Compound; Symmetry; System; Theory; Remark; Result
A15 Mo3Al; Pm-3n; (310) surface; DFT (r2SCAN); -; surface energy 3.09 J/m²
rock-salt ScAs; Fm-3m; -; DFT (r2SCAN); -; "charge-current spin polarization P_j (majority spin positive) 0.00 %; lowest intraband plasma frequency over all polarization directions 2.62 eV; highest Drude plasma frequency along any direction 2.62 eV; ρλ figure of merit 52.2 10⁻¹⁶ Ω m²; (ρλ)_min (best transport axis) 52.2 10⁻¹⁶ Ω m²; ρλ along the worst axis 52.2 10⁻¹⁶ Ω m²"
SrVS3; Cmc2_1, No. 36; -; DFT (LDA); -; "58.4 nm reflectivity calculated with time-dependent DFT 5 %; 30.4 nm reflectivity calculated with time-dependent DFT 0.32 %; 1/α at 58.4 nm (TDDFT) 14.7 nm; 1/α at 30.4 nm (TDDFT) 51.7 nm"
LaAu3In4; P4/mmm, No. 123; -; DFT-PBEsol; -; net magnetic moment μ 0.00 μB/atom
Zn2SiTe4; I-42m, No. 121; -; r2SCAN+rVV10; -; net magnetic moment μ 0.00 μB/atom
Sr3Al2O6; I4/mmm; -; r2SCAN's bands fitted to HSE06's (with spin-orbit coupling); -; E_g of the adopted band structure in HSE06 with spin-orbit interaction 3.68 eV
Co4Ni3; P6_3/m, No. 176; -; r2SCAN+rVV10; -; "ρ_calc 9.32 g/cc; energy relative to competing phases 29 meV atom⁻¹; energy of cohesion 4.95 eV per atom; N(E_F) 0.73 per eV per atom"
Ni2TaAl; Fm-3m, No. 225; -; r2SCAN+rVV10; -; net magnetic moment μ 0.00 μB/atom
Zr6AgIn; Pm-3; -; DFT (r2SCAN); -; "ρ_calc 7.33 g/cc; energy relative to competing phases 31 meV atom⁻¹; energy of cohesion 5.08 eV per atom; N(E_F) 0.94 per eV per atom"
chalcopyrite LiInTe2; -; -; a photodiode's simulation (drift-diffusion, with HSE06's gap and AMSET on r2SCAN's bands); for evenly absorbed light, since the calculation absorbs none; "photodiode f_3dB 2.07 GHz; photodiode saturation current density 346.7 A/cm²"
Ruddlesden–Popper Sr3Ti2O7; I4/mmm; -; Boltzmann equation in the hybrid HSE06; -; "relative coherence contribution to the lattice thermal conductivity at 300 K (BTE, HSE06) 18.84 %; max-to-min anisotropy ratio of the phonon thermal conductivity at 300 K from HSE06 BTE calculations 2.04; κ_L along the lowest-κ_L direction (HSE06, 300 K) 2.62 W/mK; avg. phonon linewidth/frequency (300 K, BTE, HSE06) 4.51 %; mean phonon thermal conductivity at 300 K from Boltzmann transport with the HSE06 hybrid functional 4.43 W/mK"
Ba2Fe2O5; P4/mmm, No. 123; -; r2SCAN+U; without scattering by spins; "lattice thermal conductivity along the a axis at 300 K from the Boltzmann transport equation with r2SCAN+U 5.67 W/mK; κ_lat,b (300 K, BTE, r²SCAN+U) 5.67 W/mK; lattice thermal conductivity along the c axis at 300 K (BTE, r2SCAN+U) 3.88 W/mK; maximum directional κ_L at 300 K from the r2SCAN+U phonon Boltzmann transport equation 5.67 W/mK; average κ_L at 300 K without isotope scattering (r2SCAN+U, phonon BTE) 5.09 W/mK"